GGA-PBEsol run on CoCu2 (I4/mmm) finished: lowest zone-center optical phonon frequency (negative if imaginary) = 154.6 1/cm
PET-OMAD-S (machine-learned potential) run on tetragonal VTaC2 (No. 123) finished: lowest zone-center optical phonon frequency (negative if imaginary) = 166.9 1/cm
PET-OMAD-S (machine-learned potential) run on CuGaSeTe (Cc) finished: lowest zone-center optical phonon frequency (negative if imaginary) = 54.29 1/cm
PET-OMat-S (machine-learned potential) run on PtPdGe2 (Pmc21) finished: lowest zone-center optical phonon frequency (negative if imaginary) = 52.82 1/cm
PET-OMat-S (machine-learned potential) run on orthorhombic In3PSb2 (No. 44) finished: lowest zone-center optical phonon frequency (negative if imaginary) = 42.48 1/cm
GGA-PBEsol run on orthorhombic HfWO4 (No. 65) finished: lowest zone-center optical phonon frequency (negative if imaginary) = -139.8 1/cm
GGA-PBEsol run on trigonal Pd3PtTe4 (No. 164) finished: lowest zone-center optical phonon frequency (negative if imaginary) = 42.76 1/cm
SevenNet-0 (machine-learned potential) run on BaSrF2I2 (P21/m) finished: lowest zone-center optical phonon frequency (negative if imaginary) = 20.06 1/cm